crystal	symmetry	functional	result
MgTiH3	Cmcm	PBEsol	E_f -0.25 eV/atom
rutile-type MnF₂	-	PBE0	net magnetic moment μ 0.00 μB/atom